Simulation summary

r2SCAN meta-GGA predicts that BaNiC [P4322, No. 95] has a calculated band gap of 0.00 eV.